First-principles data

Crystal; Space group; System; Method; Remark; Result; measured
NiGeS; Pmn21; -; r2SCAN; -; net magnetization 0.00 μB per atom; -
BaPb4(PO4)3(OH); P63; -; HSE06; -; calculated band gap Eg 5.10 eV; -
Li2AuAlAs2; Ibam; gap: HSE06, wavelength: 589, thickness: 500; an independent-particle absorption spectrum (r2SCAN+rVV10, shifted to HSE06's gap); -; "calculated absorption onset offset E_onset − Eg 0.07 eV; n at 589 nm 3.96; birefringence at 589 nm 0.504"; -
RbKPtBi2; Cmcm; -; r2SCAN+rVV10; -; atomic volume 34.5 Å^3/atom; -
MoOsB4; P-6m2; -; time-dependent LDA; -; main EELS peak energy (TDDFT) 26.6 eV; -
NaC8; P6/mmm; -; r2SCAN; -; net magnetization 0.00 μB per atom; -
LaIrIn5; P4/mmm; -; linear response in PBEsol; -; dimensionless e-ph coupling constant 0.26; -
BaCaNI; R-3m; -; HSE06; -; calculated smallest direct gap 2.25 eV; -
TiCuAl; Imma; -; r2SCAN; -; formation energy per atom -0.39 eV atom⁻¹; -
gallium fluoride; R-3c; -; r2SCAN; -; "ratio of κL in the most conductive direction to that in the least conductive at 300 K (Boltzmann transport, r²SCAN) 1.53; minimum principal component of κph(300 K) from the BTE at the r²SCAN level 9.95 W/(m·K); average frequency-normalised phonon broadening at 300 K at the r2SCAN level 1.9 %; highest principal lattice thermal conductivity (LTC) at 300 K from an r2SCAN phonon BTE calculation 15.22 W/(m·K); r2SCAN BTE mean free path Λ50 at 50% thermal conductivity accumulation at 300 K 25.1 nm; isotropic average of the lattice thermal conductivity tensor at 300 K without isotopic disorder (phonon Boltzmann equation, r2SCAN meta-GGA) 11.74 W/(m·K)"; -
Bi2Pd2O7; Fd-3m; -; r2SCAN; -; net magnetization 0.00 μB per atom; -
LiPd2Cu; P4/mmm; -; phonons alone in PBEsol, at 300 K; -; electron mean free path λ (300 K) 22.1 nm; -
FeRu4Os; P-6m2; -; r2SCAN; -; formation energy per atom 0.06 eV atom⁻¹; -
tantalum dioxybromide; Cmcm; -; HSE06+D3; -; net magnetization 0.00 μB per atom; -
AsTe4I; P3m1; -; r2SCAN+rVV10; -; atomic volume 32.9 Å^3/atom; -
Nb2GaSb3; P-4m2; -; r2SCAN; -; "minimum over directions of the r2SCAN phonon-limited resistivity ρ at 300 K 47.19 micro-ohm cm; ratio of the largest to the smallest principal resistivity calculated with r2SCAN 1.79; r2SCAN electron-phonon resistivity at 77 K in the Ziman approximation 8.22 micro-ohm cm; phonon-limited temperature coefficient of resistivity α (r2SCAN, 300 K) 0.365 % per K; r2SCAN Drude scattering time τ at 300 K 26.4 fs; ħω_p (r²SCAN) 1.83 eV"; -
Cu3MgS8; R-3; -; r2SCAN; -; "crystal density 3.87 g/cm^3; energy relative to the most stable decomposition products 38 meV/atom; crystal binding energy relative to isolated atoms 3.47 eV atom⁻¹; density of states at the Fermi level 0.43 per eV per atom"; -
Pd3Be; P4/mmm; -; PBEsol; -; resistivity ρ at 300 K 4.6 micro-ohm cm; -
Ti2CO; R-3m; -; anisotropic Eliashberg theory in PBEsol; -; superconducting critical temperature Tc (anisotropic Migdal–Eliashberg) 1.0 K; -
NaLa2TaO6; P21/c; -; PBEsol; -; calculated smallest direct gap 4.09 eV; -
BaAgO3; Pm-3m; -; r2SCAN; -; "crystal density 6.94 g/cm^3; crystal binding energy relative to isolated atoms 3.90 eV atom⁻¹; density of states at the Fermi level 0.595 per eV per atom"; -
ordered Mg0.25Hg0.75; Pm-3m; -; r2SCAN; -; formation energy per atom -0.06 eV atom⁻¹; -
SrNiSi3; I4mm; -; r2SCAN, for the best-conducting or the mean polarisation; above a zero of ε1 at 2.03 eV that is too damped to count; first plasmon energy Ep (best-conducting or mean polarisation) 15.67 eV; -
Cu3InSe4; I-42m; -; PBEsol; -; atomic volume 21.7 Å^3/atom; -
PbNbS2; P63/mmc; -; r2SCAN; -; r2SCAN resistivity of a square wire of width 8 nm at 300 K 25.0 micro-ohm cm; -
ZrTaCN; P4/mmm; -; r2SCAN; -; net magnetization 0.00 μB per atom; -
potassium lanthanum sulfide; R-3m; -; r2SCAN; -; "crystal density 3.45 g/cm^3; crystal binding energy relative to isolated atoms 4.87 eV atom⁻¹"; -
Cs2CdTiSe4; C2/c; -; r2SCAN; -; formation energy per atom -1.31 eV atom⁻¹; -
LiLaS2; R-3m; -; r2SCAN, of the electrons alone, at long wavelengths; -; "n_max − n_min 0.174; RI 2.324"; -
low-cristobalite gallium phosphate; -; -; r2SCAN, of the electrons alone, at long wavelengths; -; "n_max − n_min 0.011; RI 1.592"; GaPO4 (cristobalite type): refractive index = 1.56 (at 589 nm)
Ti2InH2; I4/mmm; -; r2SCAN; -; "crystal density 6.01 g/cm^3; energy relative to the most stable decomposition products 11 meV/atom; crystal binding energy relative to isolated atoms 3.71 eV atom⁻¹; density of states at the Fermi level 0.59 per eV per atom"; -
Li3CuTiSe4; P-42m; temperature: 600, doping: 21; r2SCAN; -; "electron transport effective mass at 600 K and a carrier density of 10²¹ cm⁻³ 2.29 m_0; Nv*K* (n-type, n = 10²¹ cm⁻³, T = 600 K) 1.0; n-type PF_max (best axis, 600 K, τ = 10 fs) 22.7 μW/(cm K²); conductivity effective mass m*c at 600 K for a hole concentration of 10²¹ cm⁻³ 2.33 m_0; complexity factor Nv*K* for p-type doping of 10²¹ carriers/cm³ at 600 K 1.2; peak thermoelectric power factor (PF) for holes along the most favourable axis at 600 K with a constant relaxation time of 10 fs 30.9 μW/(cm K²)"; -